Computed values

With r²SCAN, we obtain for Ti3Ga (I4/mmm) (remark: doubtful: it includes the strain energy of another functional's geometry) an energy relative to the P63/mmc phase of 11.57 meV/atom.
With TPSS, we obtain for barium hydride (BaH2) (P4_2/mnm) (remark: doubtful: it includes the strain energy of another functional's geometry) an energy relative to the P63/mmc phase of 154.3 meV/atom.
Calculations on rock salt zinc sulfide with PBE+D3(BJ) yield an energy relative to the P63/mmc phase of -14.75 meV/atom.
With DFT-LDA, we obtain for gamma-indium monoselenide (remark: doubtful: it includes the strain energy of another functional's geometry) an energy relative to the P63/mmc phase of -2.37 meV/atom.
With GGA-PBEsol, we obtain for anti-NiAs-type niobium nitride (NiAs-type input structure) (remark: doubtful: it includes the strain energy of another functional's geometry) an energy relative to the P63/mmc phase of 136.8 meV/atom.
Calculations on BN (Fmm2) with rVV10 yield an energy relative to the P63/mmc phase of -0.14 meV/atom.
Calculations on alpha-NaS (P-62m) with revPBE (remark: doubtful: it includes the strain energy of another functional's geometry) yield an energy relative to the P63/mmc phase of 6.10 meV/atom.
With AM05, we obtain for fcc copper (remark: doubtful: it includes the strain energy of another functional's geometry) an energy relative to the P63/mmc phase of -2.59 meV/atom.
With RPBE, we obtain for iron selenide (FeSe) (P6_3mc) (remark: not the ground state; doubtful: it includes the strain energy of another functional's geometry) an energy relative to the P63/mmc phase of 48.04 meV/atom.
With revPBE, we obtain for rock-salt HfN (Fm-3m) (remark: doubtful: it includes the strain energy of another functional's geometry) an energy relative to the P63/mmc phase of -22.88 meV/atom.
With MACE-MPA-0 (machine-learned potential), we obtain for chromium antimonide (CrSb) (P6_3/mmc) (initial structure: wurtzite) an energy relative to the P63/mmc phase of 324.7 meV/atom.
Calculations on 2H-silver (hcp (A3) input geometry) with LDA (VWN) (remark: doubtful: it includes the strain energy of another functional's geometry) yield an energy relative to the P63/mmc phase of 1.97 meV/atom.
Calculations on germanium carbide (GeC) (P6_3/mmc) (NiAs-type input structure) with r²SCAN (remark: doubtful: it includes the strain energy of another functional's geometry) yield an energy relative to the P63/mmc phase of 540.4 meV/atom.
With PBE+D3(BJ), we obtain for β-silicon carbide an energy relative to the P63/mmc phase of -615.4 meV/atom.
With SevenNet-l3i5 (machine-learned potential), we obtain for B2 AuZn (Pm-3m) an energy relative to the P63/mmc phase of -27.25 meV/atom.
Calculations on germanium-III with r²SCAN (remark: doubtful) yield an energy relative to the P63/mmc phase of 160.7 meV/atom.